Simulation summary

We ran PBEsol on Si4Ge3C (space group P-43m) and found that its average DOS within approximately ±0.4 eV of the Fermi level is 0.106 states/eV per atom.

When CoNiSi<sub>2</sub> (110) (space group Pmc2<sub>1</sub>) (8.2 Å slab) is calculated with PBE (remark: doubtful: it includes the strain energy of another functional's geometry), the surface energy is 1.8 J m-2.

When Mo (space group Im-3m) is calculated with WC, the average DOS within approximately ±0.4 eV of the Fermi level is 0.675 states/eV per atom.

When SrMg<sub>2</sub>FeH<sub>8</sub> (space group P-3m1) is calculated with PBE, the formation enthalpy is -0.4 eV atom⁻¹.

We ran PBE on TiVSi<sub>4</sub> (110) (space group F222) (4.0 Å slab) and found that its average DOS within approximately ±0.2 eV of the Fermi level is 0.677 states/eV per atom.

When InGa2AlS6 (space group Cm) is calculated with HSE06@PBE, the calculated energy band gap is 1.9 eV.

We ran PBEsol on a substitutional Hg impurity at the Ir site (Hg<sub>Ir</sub>) in A15 Ti<sub>3</sub>Ir (on 1 of 8 sublattice sites) and found that its average DOS within approximately ±0.4 eV of the Fermi level is 1.290 states/eV per atom.

We ran LDA on a sheet of monoclinic GaTe (space group C2/m) (2 layers) and found that its electron affinity is 3.8 eV.

We ran PBEsol on CsRbAg<sub>4</sub>I<sub>6</sub> (space group Amm2) and found that its volume is 38 A^3/atom.

When ordered Hf<sub>0.25</sub>Zr<sub>0.75</sub> (11-20) (space group P-6m2) (7.9 Å slab) is calculated with RPBE, the average DOS within approximately ±0.2 eV of the Fermi level is 0.976 states/eV per atom.

As measured, bulk C (diamond, Fd-3m) has a band gap of 5.5 eV (298 K). When C (110) (space group Fd-3m) (H-terminated 5.0 Å slab) is calculated with HSE06@PBE, the calculated energy band gap is 3.2 eV.

When ScCu<sub>2</sub>AlO<sub>4</sub> (space group C2/m) is calculated with PBEsol (remark: doubtful), the harmonic average of the effective mass of holes over crystal directions is 5.645 m₀.

We ran LDA on a substitutional Al impurity at the Si site (Al<sub>Si</sub>) in TaSi<sub>3</sub>Ge<sub>4</sub> (space group P-43m) (x_Al = 8.33%) and found that its cell parameter a is 5.613 Å, its mean dopant-site bond length (CN = 4) is 2.500 Å and its relative change in volume per atom is 0.293 %.

We ran LAK on Zr2VW3Si3 (space group Amm2) and found that its average DOS within approximately ±0.4 eV of the Fermi level is 0.642 states/eV per atom.

When a substitutional P impurity at the Se site (P<sub>Se</sub>) in 1T-HfSe<sub>2</sub> (x_P = 12.5%) is calculated with PW91, the calculated gap between the highest occupied and lowest unoccupied levels is 0.000 eV.

We ran PBE on a neutral Al-on-Ru antisite defect (Al<sub>Ru</sub>) in B2 RuAl (32-atom supercell, Ru-rich conditions) and found that its formation energy is 1.5 eV.

We ran HSE06@PBE on CuPt-ordered Ga<sub>0.5</sub>Al<sub>0.5</sub>As (11-20) (8.0 Å slab) and found that its electron affinity is 3.8 eV.

When the (11-20) surface of Sb2InP3 (space group P-6m2) (4.6 Å film) is calculated with r2SCAN+D3(BJ) (remark: doubtful: it includes the strain energy of another functional's geometry), the surface energy is 0.5 J m-2.

We ran PBE on rock-salt LiCl (110) (3.6 Å slab) and found that its surface energy is 0.2 J m-2.

When a substitutional Bi impurity at the Pb site (Bi<sub>Pb</sub>) (site 3 of 3) in Pb<sub>3</sub>ZrTi<sub>2</sub>O<sub>9</sub> (space group P4mm) (on 1 of 6 sublattice sites) is calculated with PBE, the ΔE<sub>sub</sub> is 1.4 eV.

When a neutral Se-on-Mo antisite defect (Se<sub>Mo</sub>) in ordered W<sub>0.5</sub>Mo<sub>0.5</sub>Se<sub>2</sub> (space group P-3m1) (pure-element reservoirs, 36-atom supercell) is calculated with PET-OMat-S+D3(BJ) (machine-learned potential), the formation energy is 4.5 eV.

When the (10-10) surface of MoNbAs2 (space group P-3m1) (8.6 Å film) is calculated with PBEsol, the E<sub>vac</sub> − E<sub>F</sub> is 4.6 eV.

When MgCd<sub>2</sub>Se<sub>2</sub>S (space group P2<sub>1</sub>) is calculated with r²SCAN, the average bond length from Cd to its 4 closest atoms is 2.620 Å and the average bond length from Mg to its 4 closest atoms is 2.536 Å.

When a neutral O-site vacancy (V<sub>O</sub>) (site 1 of 4) in CuH<sub>2</sub>AsO<sub>4</sub> (space group Pna2<sub>1</sub>) (32 atoms per supercell) is calculated with HSE03, the calculated largest spacing between adjacent energy levels near the Fermi level is 2.141 eV and the calculated gap between the highest occupied and lowest unoccupied levels is 2.141 eV.